DFT results

According to DFT (r2SCAN), Y2PtSi2 [C2/m] has a magnetic moment per atom of 0.1 μ_B/atom.